Calculated properties

## rhombohedral Bi2Se3, N substitutional on Se, on the 6c site with 3 Bi neighbours at a mean 2.85 Å
DD-RSH-CAM results
distance from the N atom to its nearest neighbour, Bi (charge -1): 2.22 Å
displacement of the N atom from the lattice site (charge -1): 0.75 Å